First-principles data

When TiSeBr in P21/m is calculated with r²SCAN+D4, the ρ_calc is 4.76 g/cc, the energy above the lowest-energy combination of other phases is 28 meV/atom and the total density of states (TDOS) at EF is 0.26 per eV per atom.

When chalcopyrite silver aluminum selenide (wavelength: 355, thickness: 2000, diameter: 50, bias: 3, gap: HSE06, bands: semilocal, hole mobility: 310) is calculated with AMSET (on r²SCAN's bands) (remark: with an input set by hand), the electron mobility (μe) in the PD is 312.4 cm2/V·s.

When CuGdKO3 in C2/m is calculated with r²SCAN+U, the calculated blueshift of the optical absorption onset from the electronic band gap is 0.01 eV, the optical anisotropy Δn (589 nm) is 0.360 and the index of refraction at 589 nm is 1.83.

We ran phonons at Γ and the response to a field (r²SCAN) on BaMgO2 in P3121 and found that its ε_static as supplied to AMSET is 12.2 and its effective PO phonon energy ħω_PO is 49 meV.

We ran r²SCAN+rVV10 on AgBr2 in C2/m and found that its E_form is -0.30 eV/atom.

We ran Boltzmann equation in the hybrid HSE06 on La2O4 in C2/m and found that its HSE06 BTE fraction of phonon thermal conductivity arising from intermode tunneling at 300 K is 2.42 %, its lattice thermal conductivity anisotropy ratio κ_max/κ_min at 300 K (BTE, HSE06) is 1.55, its smallest eigenvalue of κ_lat (HSE06, phonon BTE, T = 300 K) is 5.94 W/m-K, its avg. phonon linewidth/frequency (300 K, BTE, HSE06) is 2.16 % and its HSE06 lattice thermal conductivity κ_lat at 300 K, averaged over x, y and z is 7.9 W/m-K.

We ran HSE06, on the structure from r²SCAN+U, of the electrons alone, at long wavelengths on Ba3Fe2O9W in P63mc and found that its optical birefringence is 0.005 and its optical refractive index is 2.168.

We ran r²SCAN on the (311) surface of OZn2Zr4 in Fd-3m and found that its surface energy per unit area is 1.86 J m-2.

We ran r²SCAN on AuHf in P4/mmm and found that its shear modulus of elasticity is 26 GPa and its elastic modulus (E) is 74 GPa.

When YNi2B2C (yttrium nickel borocarbide) in I4/mmm is calculated with r²SCAN, the mean atomic volume is 10.7 Å³ per atom.

We ran r²SCAN on BaO7Si2Zn2 in Cmcm and found that its bulk modulus is 97 GPa.

We ran HSE06 on LiV2F7 in C2/c and found that its calculated E_gap is 3.32 eV.